Calculated properties

Task: estimate the DD-r2SCAN result for a defect pair of H at an interstitial site and La at the Hf position in m-HfO2 (most favourable atomic arrangement for each defect charge) (remark: not checked against measurements).
Answer: defect relaxation volume for q = 0 13.6 Å^3, strain derivative of the formation energy in charge state 0 under tensile biaxial strain in the (001) plane -316 meV/% and ∂E_form/∂ε for [100] uniaxial loading with free lateral relaxation, tensile strain positive, charge 0 -90 meV/%